First-principles data

Calculations on In3Ga3AsSb5 (Cm, monoclinic) with PBE yield an excess enthalpy over a mechanical mixture of Cm Ga6AsSb5 and Cm In6AsSb5 of 10.73 meV per atom.